At the PBEsol level, neutral v_P (site 2 of 4) in In3GaP4 [#1] (32-atom cell) shows a mean radial displacement of the defect's first coordination shell (positive outward) of -0.320 Å and a largest displacement magnitude among host-lattice atoms of 0.423 Å.

At the r2SCAN level, neutral v_Sc (site 2 of 3) in Sc5InN6 [#10] (24-atom cell) shows a mean radial displacement of the defect's first coordination shell (positive outward) of 0.123 Å and a largest displacement magnitude among host-lattice atoms of 0.126 Å.

At the PBE level, neutral v_Pb in rock salt lead(II) selenide [#225] (32-atom cell) shows a mean radial displacement of the defect's first coordination shell (positive outward) of 0.086 Å and a largest displacement magnitude among host-lattice atoms of 0.086 Å.

According to PBEsol, neutral v_Ga in 2H delafossite copper(I) gallium oxide (32-atom cell) has a mean radial displacement of the defect's first coordination shell (positive outward) of 0.118 Å and a largest displacement magnitude among host-lattice atoms of 0.152 Å.

According to r2SCAN, neutral Ga_Si in Li2Ga2SiGe [#115] (24-atom cell) has a mean radial displacement of the defect's first coordination shell (positive outward) of 0.002 Å and a largest displacement magnitude among host-lattice atoms of 0.045 Å.

At the r2SCAN level, neutral v_Nb (site 2 of 2) in TaNb3O8 [#65] (24-atom cell) shows a mean radial displacement of the defect's first coordination shell (positive outward) of 0.155 Å and a largest displacement magnitude among host-lattice atoms of 0.301 Å.

According to PBEsol, neutral v_Ge (site 1 of 3) in GeSi3 [#156] (48-atom cell) has a mean radial displacement of the defect's first coordination shell (positive outward) of -0.337 Å and a largest displacement magnitude among host-lattice atoms of 0.367 Å.

According to PBEsol, neutral v_Si in zinc blende SiSn (32-atom cell) has a mean radial displacement of the defect's first coordination shell (positive outward) of -0.283 Å and a largest displacement magnitude among host-lattice atoms of 0.283 Å.

At the r2SCAN level, neutral v_Au (12-fold site) in Au5Cd8 [#217] (26-atom cell) shows a mean radial displacement of the defect's first coordination shell (positive outward) of -0.003 Å and a largest displacement magnitude among host-lattice atoms of 0.609 Å.

At the PBE level, a neutral Si vacancy (site 1 of 5) in GeSi5N8 [Pm] (28-atom cell) shows a mean radial displacement of the defect's first coordination shell (positive outward) of 0.131 Å and a largest displacement magnitude among host-lattice atoms of 0.193 Å.

According to PBE, neutral v_Co in LiSr2CoN2 [#136] (24-atom cell) has a mean radial displacement of the defect's first coordination shell (positive outward) of 0.164 Å and a largest displacement magnitude among host-lattice atoms of 0.164 Å.

At the PBE+D3(BJ) level, a neutral Ag vacancy in AgScBr4 [R-3m] (24-atom cell) shows a mean radial displacement of the defect's first coordination shell (positive outward) of -0.098 Å and a largest displacement magnitude among host-lattice atoms of 0.185 Å.

According to r2SCAN, neutral v_P (site 6 of 7) in GaAl6P7 [#8] (42-atom cell) has a mean radial displacement of the defect's first coordination shell (positive outward) of -0.167 Å and a largest displacement magnitude among host-lattice atoms of 0.240 Å.

At the PBE level, neutral Hf_Si (site 1 of 2) in HfZrSi2O8 [#82] (24-atom cell) shows a mean radial displacement of the defect's first coordination shell (positive outward) of 0.273 Å and a largest displacement magnitude among host-lattice atoms of 0.278 Å.

At the PBE level, neutral Mn_Ga in Heusler Co2MnGa (32-atom cell) shows a mean radial displacement of the defect's first coordination shell (positive outward) of -0.055 Å and a largest displacement magnitude among host-lattice atoms of 0.055 Å.

According to PBEsol, a neutral Zr-on-Hf antisite in HfZrO4 [Pc] (24-atom cell) has a mean radial displacement of the defect's first coordination shell (positive outward) of 0.009 Å and a largest displacement magnitude among host-lattice atoms of 0.013 Å.

At the PBE+D3(BJ) level, neutral v_Se in Mo2S3Se [#156] (24-atom cell) shows a mean radial displacement of the defect's first coordination shell (positive outward) of -0.045 Å and a largest displacement magnitude among host-lattice atoms of 0.056 Å.

According to PBEsol, neutral Si_Ge (site 2 of 2) in SiGe5N8 [#82] (28-atom cell) has a mean radial displacement of the defect's first coordination shell (positive outward) of -0.094 Å and a largest displacement magnitude among host-lattice atoms of 0.098 Å.

At the PBE level, a neutral Pt vacancy (site 2 of 3) in CoPt3Si4 [Pm] (32-atom cell) shows a mean radial displacement of the defect's first coordination shell (positive outward) of -0.127 Å and a largest displacement magnitude among host-lattice atoms of 0.303 Å.

According to PBE+D3(BJ), a neutral Te vacancy (6-fold site) in Sb2Te3 [R-3m] (35-atom cell) has a mean radial displacement of the defect's first coordination shell (positive outward) of -0.135 Å and a largest displacement magnitude among host-lattice atoms of 0.160 Å.

At the PBEsol level, neutral v_C (site 1 of 2) in Ge2SiC [#8] (32-atom cell) shows a mean radial displacement of the defect's first coordination shell (positive outward) of -0.140 Å and a largest displacement magnitude among host-lattice atoms of 0.276 Å.

At the PBEsol level, neutral v_S in wurtzite cadmium(II) sulfide [#186] (36-atom cell) shows a mean radial displacement of the defect's first coordination shell (positive outward) of -0.402 Å and a largest displacement magnitude among host-lattice atoms of 0.658 Å.

According to PBE, neutral v_Mg in magnesium chromite [#141] (28-atom cell) has a mean radial displacement of the defect's first coordination shell (positive outward) of 0.100 Å and a largest displacement magnitude among host-lattice atoms of 0.101 Å.

According to PBEsol, a neutral Zn vacancy in ZnIn2Se4 [I-4] (under -1% of biaxial strain in the (001) plane, 35-atom cell) has a mean radial displacement of the defect's first coordination shell (positive outward) of -0.246 Å and a largest displacement magnitude among host-lattice atoms of 0.258 Å.

At the r2SCAN level, neutral v_Te (site 1 of 6) in CdZn5Te6 [#1] (24-atom cell) shows a mean radial displacement of the defect's first coordination shell (positive outward) of -0.027 Å and a largest displacement magnitude among host-lattice atoms of 1.280 Å.

According to PBE, a neutral Ge vacancy (10-fold site) in MoGeSi [Pmn21] (24-atom cell) has a mean radial displacement of the defect's first coordination shell (positive outward) of -0.004 Å and a largest displacement magnitude among host-lattice atoms of 0.075 Å.

At the PBE level, a neutral Nb-on-Ti antisite (site 1 of 2) in Ti2NbTa2C5 [Cm] (30-atom cell) shows a mean radial displacement of the defect's first coordination shell (positive outward) of 0.024 Å and a largest displacement magnitude among host-lattice atoms of 0.030 Å.

At the PBEsol level, a neutral Hf vacancy in rock-salt HfN [Fm-3m] (32-atom cell) shows a mean radial displacement of the defect's first coordination shell (positive outward) of 0.052 Å and a largest displacement magnitude among host-lattice atoms of 0.052 Å.

According to PBE, neutral v_Si (next to 5 Ge and 5 W) in W2MoGe2Si4 [#8] (27-atom cell) has a mean radial displacement of the defect's first coordination shell (positive outward) of -0.030 Å and a largest displacement magnitude among host-lattice atoms of 0.188 Å.

At the PBE level, a neutral Sb-on-P antisite in InAlPSb [R3m] (28-atom cell) shows a mean radial displacement of the defect's first coordination shell (positive outward) of 0.308 Å and a largest displacement magnitude among host-lattice atoms of 0.319 Å.

According to rVV10, a neutral Se vacancy (site 2 of 3) in Ge8S2Se3Te3 [Pm] (32-atom cell) has a mean radial displacement of the defect's first coordination shell (positive outward) of -0.388 Å and a largest displacement magnitude among host-lattice atoms of 0.491 Å.

According to PBE, neutral v_Rb (site 2 of 2) in Rb2Sn2O3 [#166] (28-atom cell) has a mean radial displacement of the defect's first coordination shell (positive outward) of 0.183 Å and a largest displacement magnitude among host-lattice atoms of 0.190 Å.